Computed values

Within PET-OMat-S (machine-learned potential), In2MoO6 (P-31m) is found to have a c44 of 101.8 GPa, a Voigt-Reuss-Hill Poisson ratio ν_VRH of 0.291, an aggregate compressional wave velocity V_P of 6.737 km/s, a transverse sound velocity v_t of the polycrystalline aggregate of 3.655 km/s and an elastic-constant Debye temperature T_D of 527.1 K. HfZrSe4 (I-4m2) was studied in SevenNet-0+D3(BJ) (machine-learned potential), where its c44 equals 15.01 GPa. Within PET-OMat-S (machine-learned potential), TiNiSi2 (P4/mmm) is found to have a c44 of 60.49 GPa. Within PET-OMat-S (machine-learned potential), TiWTe8 (P422) is found to have a c44 of 11.23 GPa. Within PET-OMat-S+D3(BJ) (machine-learned potential), Ge3S5Se (P3m1) is found to have a c44 of 7.18 GPa and a Voigt-Reuss-Hill Poisson ratio ν_VRH of 0.301. Al2AsBi (P-4m2) was studied in PBE, where its c44 equals 33.42 GPa, its Voigt-Reuss-Hill Poisson ratio ν_VRH equals 0.263, its aggregate compressional wave velocity V_P equals 4.067 km/s, its transverse sound velocity v_t of the polycrystalline aggregate equals 2.308 km/s and its elastic-constant Debye temperature T_D equals 251.6 K. Sn2SSe (P4/mmm) was studied in PBEsol, where its c44 equals 18.57 GPa. Within PET-OMAD-S (machine-learned potential), CaPbTe2 (P4/mmm) is found to have a c44 of 11.93 GPa, a Voigt-Reuss-Hill Poisson ratio ν_VRH of 0.274, an aggregate compressional wave velocity V_P of 3.299 km/s, a transverse sound velocity v_t of the polycrystalline aggregate of 1.841 km/s and an elastic-constant Debye temperature T_D of 191.2 K. Within MACE-MPA-0 (machine-learned potential), BaPbO2 (P4/mmm) is found to have a c44 of 33.53 GPa. In experiments on ZrN (Fm-3m), the C44 is 138 GPa (rock salt). rocksalt ZrN was studied in AM05, where its c44 equals 124.8 GPa. Na6AsBi (P-6m2) was studied in PET-MAD-S 1.6 (machine-learned potential), where its c44 equals 6.63 GPa, its Voigt-Reuss-Hill Poisson ratio ν_VRH equals 0.289, its aggregate compressional wave velocity V_P equals 3.260 km/s, its transverse sound velocity v_t of the polycrystalline aggregate equals 1.775 km/s and its elastic-constant Debye temperature T_D equals 194.7 K. MgHgZnO3 (P3m1) was studied in PBEsol, where its c44 equals 18.10 GPa. Within Stillinger-Weber (force field), Cd3Hg3SSe5 (P3m1) is found to have a c44 of 22.97 GPa, a Voigt-Reuss-Hill Poisson ratio ν_VRH of 0.296, an aggregate compressional wave velocity V_P of 3.579 km/s, a transverse sound velocity v_t of the polycrystalline aggregate of 1.928 km/s and an elastic-constant Debye temperature T_D of 212.5 K. Within MEAM (force field), Fe6CoNi5 (P4/mmm) is found to have a c44 of 84.21 GPa. Within PBEsol, ZnGeN2 (P3m1) (at the lattice parameters of ZnSiN2) is found to have a c44 of 60.28 GPa, a Voigt-Reuss-Hill Poisson ratio ν_VRH of 0.350, an aggregate compressional wave velocity V_P of 7.349 km/s, a transverse sound velocity v_t of the polycrystalline aggregate of 3.528 km/s and an elastic-constant Debye temperature T_D of 540.2 K. GaBP2 (R3m) was studied in PET-MAD-S 1.6 (machine-learned potential), where its c44 equals 73.58 GPa, its Voigt-Reuss-Hill Poisson ratio ν_VRH equals 0.213, its empirically estimated Vickers hardness equals 12.24 GPa, its aggregate compressional wave velocity V_P equals 7.688 km/s, its transverse sound velocity v_t of the polycrystalline aggregate equals 4.642 km/s and its elastic-constant Debye temperature T_D equals 609.9 K.